Computed values

1. Sc2CF2 (R-3m, #166): HSE06+D3(BJ) (remark: doubtful: it includes the strain energy of another functional's geometry) enthalpy of formation -2.64 eV atom⁻¹
2. NaCd2InSe4 (I-42m, #121): MS0 calculated energy gap 1.41 eV
3. LiS (P63/mmc, #194), +1.5% biaxial strain parallel to (0001): r²SCAN volume 16.7 Å3/atom
4. KTlI2 (R-3m, #166): N12 volume 44.6 Å3/atom
5. Cd3Zn2STe4 (Cm, #8), external pressure of 3 GPa: GLLB-SC me* 0.11 m₀
6. ordered ScP0.5As0.5 (R-3m, #166): HSE06 (remark: doubtful: it includes the strain energy of another functional's geometry) enthalpy of formation -1.65 eV atom⁻¹
7. Sc3Ni2Cu (P-3m1, #164): r2SCAN+rVV10 near-Fermi-level density of states (DOS, window half-width ≈ 0.4 eV) 0.657 states/eV per atom
8. In4GaB2N7 (Imm2, #44): MACE-MPA-0 (machine-learned potential) (remark: without LO-TO splitting) maximum zone-center phonon frequency (no LO-TO splitting) 908 1/cm
9. Mn2Ge (P63/mmc), no spin: PBEsol volume 11.5 Å3/atom
10. Sr3Fe2PbO9 (P-3m1, #164): HSE06 magnetic moment per atom 0.53 Bohr magnetons per atom
11. CoNi3SiGe (P3m1), at 6 GPa: MS2 near-Fermi-level density of states (DOS, window half-width ≈ 0.2 eV) 0.548 states/eV per atom
12. CsCuC2 (P42/mmc, #131): WC (remark: doubtful: it includes the strain energy of another functional's geometry) enthalpy of formation 0.32 eV atom⁻¹
13. K2Pb2AsP (R3m, #160): SevenNet-l3i5 (machine-learned potential) volume 34.9 Å3/atom
14. RuF2Br2 (Cmmm, #65): HSE06 (remark: not the ground state) largest local magnetic moment (spin contribution) 1.362 μB
15. Na2InAlSe4 (I-4, #82): AM05 me* 0.24 m₀
16. Fe6GaTl (P4/mmm, #123), +0.75% biaxial strain parallel to (001): LDA volume 12.2 Å3/atom